Simulation summary

Within r²SCAN, Ag1 Cr4 Se8 Sn1 (No. 216) is found to have a formation energy of -0.7 eV per atom.
Ba1 O8 P2 Th1 (No. 15) was studied in r²SCAN, where its formation energy equals -3.2 eV per atom.